{"formula": "monoclinic GeP", "sg": "C2/m", "case": "P vacancy, site 4i at 0.34 0 0.95", "xc": "r2SCAN+rVV10 with HSE06 band edges", "remark": "further charges may be stable", "(0/-) acceptor level above the valence band [eV]": 0.28, "(0/-) acceptor level below the conduction band [eV]": 0.83, "(-/2-) double acceptor level above the valence band [eV]": 0.90, "(-/2-) double acceptor level below the conduction band [eV]": 0.22}
{"formula": "CoxMg1−xCrO4 (x = 0.25)", "sg": "Cmcm, No. 63", "case": "random alloy", "xc": "r2SCAN+U", "E_f [eV per atom]": -2.05}
{"formula": "IrS2", "sg": "Pnma, No. 62", "xc": "r2SCAN with HSE06 band edges", "p-type pinning level above the valence band edge [eV]": -0.78, "n-type doping limit below the CBM [eV]": -0.50}
{"formula": "K2Nd(NO3)5·2H2O", "sg": "Fdd2, No. 43", "case": "(0 1 0) slab, H (out of KOH) termination above H, O, KO (out of KOH), N, 2 O, O, O, O, O, N, NdNO, N, O, O, O, O, 2 O, N, KOH, H, O, O, H, KOH and N", "xc": "r2SCAN meta-GGA", "remark": "4f levels left out", "occupied surface-state energy relative to the VBM [eV]": 0.17, "mean of the two principal surface stresses (tension positive) [N/m]": 0.0}
{"formula": "BaAlNbO5", "sg": "C2/c, No. 15", "case": "lanthanum dopant on a barium site", "xc": "HSE06 hybrid DFT", "remark": "further charges may be stable", "(+/0) donor level above the valence band [eV]": 4.01, "(+/0) donor level below the conduction band [eV]": 0.47}
{"formula": "BiSe2", "sg": "C2/m, No. 12", "case": "bromine dopant on a selenium site, site 4i at 0.35 0 0.39", "xc": "HSE06 hybrid DFT", "(+/0) donor level above the valence band [eV]": 1.03, "(+/0) donor level below the conduction band [eV]": 0.00}
{"formula": "ZrP2O7", "sg": "Pnnm, No. 58", "case": "scandium dopant on a zirconium site", "xc": "r2SCAN with HSE06 band edges", "remark": "further charges may be stable; The perfect crystal gains by a distortion that a defect or a carrier set off in another calculation, so it is probably unstable at 0 K, and these numbers are for the undistorted form", "number of unpaired electrons (q = 0)": 1, "number of unpaired electrons (q = -1)": 0.00}
{"formula": "Sr3P6O6N8", "sg": "P-3, No. 147", "case": "sulfur dopant on a nitrogen site, site 6g at 0.03 0.33 0.39", "xc": "r2SCAN with HSE06 band edges", "remark": "further charges may be stable", "PL FWHM (300 K, hole capture, initial charge -1) [eV]": 0.78}
{"formula": "BaAl(BO3)F2", "sg": "P-62c, No. 190", "case": "oxygen vacancy", "xc": "r2SCAN with HSE06 band edges", "remark": "further charges may be stable", "number of unpaired electrons (q = +2)": 0.00, "number of unpaired electrons (q = 0)": 0.00, "number of unpaired electrons (q = -1)": 1, "number of unpaired electrons (q = -2)": 0.00}
{"formula": "B2 HfRh", "case": "dilute Sr solute", "xc": "r2SCAN meta-GGA", "remark": "it replaces Hf; with a chemical potential of -0.45 eV for the replaced atom", "E_sol relative to the pure solute element [eV]": 1.07}
{"formula": "PdBe5", "sg": "F-43m, No. 216", "case": "(1 1 0) slab, PdBe3 termination above 2 Be", "xc": "r2SCAN meta-GGA", "work function [eV]": 4.64}
{"formula": "Rb3Au3Sb2", "sg": "R-3m, No. 166", "case": "(01-12) slab, a half-occupied layer of RbAu termination above Rb", "xc": "r2SCAN+rVV10", "work function [eV]": 2.54}
{"formula": "Sr2VO4Cl", "sg": "Pbcm, No. 57", "case": "(0 1 0) slab, Sr termination above 2 O, from the bulk band edges", "xc": "HSE06 hybrid DFT", "electron affinity (EA) [eV]": 1.72}
{"formula": "Zn2Si2As3P", "sg": "C2, No. 5", "case": "(1 1 -1) slab, ZnAs termination above SiAs, from the bulk band edges", "xc": "HSE06 hybrid DFT", "electron affinity (EA) [eV]": 3.68}
{"formula": "Ba2SeS", "sg": "R-3m", "case": "K on Ba's site", "xc": "r2SCAN+rVV10 with HSE06 band edges", "remark": "further charges may be stable", "zero-phonon line for electron capture in charge state 0 [eV]": 2.46, "relaxation energy E_rel (electron capture, initial charge 0) [eV]": 0.41, "mean energy of the phonons coupled to electron capture by a center of charge 0 [meV]": 17, "S (Huang–Rhys, lower bound) for e⁻ capture at q = 0": 23.5, "classical NMP barrier (e⁻ capture, initial charge state 0) [eV]": 2.61, "vertical emission energy for radiative electron capture by the 0 state [eV]": 2.06}
{"formula": "ordered In0.2Al0.8Sb", "sg": "Imm2, No. 44", "case": "antimony-on-aluminum antisite, site 4d at 0 0.2 0.0, in the growth that favours it most", "xc": "r2SCAN+rVV10 with HSE06 band edges", "remark": "further charges may be stable", "ΔEf(q = +2) with the Fermi energy at the VBM [eV]": 0.46, "ΔEf(q = +1) with the Fermi energy at the VBM [eV]": 0.78, "ΔEf(q = 0) with the Fermi energy at the VBM [eV]": 1.50}